According to ωB97M-V/SMD//B3LYP-D4, the first transition state in the aqueous cleavage of the Zr-N bond of ZrF3-NH2 (a cluster model of the oxidised surface of a nitride of Zr) by F⁻ (3 further explicit waters, etchant at 1 mol/L, a path on which the metal first binds the new group; at this point: Zr-F forms) has a Zr-N Wiberg bond order (bond to the leaving group) of 0.34, an intrinsic atomic orbital charge on the central Zr of 1.82 e, an intrinsic atomic orbital charge on the leaving N of -0.80 e and a Zr-F Wiberg bond order (forming bond) of 0.09.